We ran phonons alone in r2SCAN, at 300 K on beta-Ta2N and found that its electronic mean free path ℓ at T = 300 K calculated with r²SCAN is 6.1 nm.
We ran r2SCAN+rVV10 on bixbyite-type Zr2ON2 in No. 73 and found that its heat of formation is -2.5 eV/atom.
We ran Boltzmann equation in r2SCAN+rVV10, with S's mass set to 156 on lisiguangite (BiCuPtS3) (temperature: 300, mass of: S, mass: 156.0) and found that its off-diagonal share of the phonon thermal conductivity at 300 K from r2SCAN Boltzmann transport with one atomic species assigned a different mass is 5.48 %, its four-phonon contribution to the total scattering rate of heat-carrying phonons at 300 K with one element's mass modified (BTE, r2SCAN) is 7.4 %, its κ-weighted median phonon MFP at 300 K with mass substitution on one element (Boltzmann transport, r2SCAN meta-GGA) is 44.9 nm, its κL along a at 300 K (BTE, r2SCAN, one element's mass modified) is 2.18 W m-1 K-1, its b-direction κph at 300 K from the Peierls–Boltzmann equation at the r²SCAN level, with one element assigned a different atomic mass is 2.71 W m-1 K-1 and its c-axis lattice thermal conductivity at 300 K from the Boltzmann transport equation in r2SCAN with the atomic mass of one element altered is 1.74 W m-1 K-1.
We ran HSE06 on chalcopyrite BeSiP2 and found that its computed smallest direct band-gap energy Eg,dir is 1.87 eV.